Computed values

We ran r2SCAN+rVV10 on a neutral indium-site vacancy in Bi2 In3 S7 (space group Cmc21) (In-rich chemical potentials) and found that its formation energy is -0.56 eV.
We ran r2SCAN meta-GGA on Al1 Fe2 Sm1 (space group Pmma) and found that its density is 6.71 g/cm³, its energy above competing phases is 23 meV/atom and its states at Fermi level is 0.45 per eV per atom.